## SnBiSbO6 in P312, No. 149, Ni at the Sn position
r2SCAN with HSE06 band edges results
remark: further charges may be stable
luminescence band width at 300 K for capture of an electron by the defect with charge -1: 0.65 eV

## MgGa2GeN4 in I-42m, (110) surface, ending in N over 2 Ga, from the bulk band edges
r2SCAN results
E_vac − E_VBM: 6.5 eV

## CoSb2S2O4F12 in P-1, No. 2
r2SCAN+U+rVV10 results
S–O nearest-neighbor distance: 1.43 Å
Sb–F nearest-neighbor distance: 1.87 Å
Co–O nearest-neighbor distance: 2.03 Å

## Nb2Sr4O9 in P6_3/m, No. 176, Sr vacancy, Wyckoff position 4f (1/3, 2/3, 0.14)
r2SCAN with HSE06 band edges results
remark: further charges may be stable
transition level (2+/0) above Ev: 0.74 eV
transition level (2+/0) below Ec: 4.68 eV
double acceptor level (1−/2−) above Ev: 1.76 eV
double acceptor level (1−/2−) below Ec: 3.66 eV

## gallium mononitride, defect pair of Ca at the Ga position and Mg at the Ga position
r2SCAN results
remark: the host may rearrange around Ca_Ga–Mg_Ga(+1)
donor level (1+/0) above Ev: -0.77 eV

## Os2NdSi2(101) surface in I4/mmm, No. 139, terminated by a half-occupied layer of Nd over Os
r2SCAN results
surface energy σ: 2.5 J/m^2

## TiNiSi-type NiMnGe(210) surface, terminated by Ge over Mn
r2SCAN results
change in distance of the outermost Ge atoms from the slab midplane on relaxation: 0.13 Å

## orthorhombic silicon(IV) selenide in Ibam, No. 72, Al at the Si position
r2SCAN+rVV10 with HSE06 band edges results
remark: further charges may be stable
number of unpaired electrons (q = 0): 1
number of unpaired electrons (q = -1): 0.00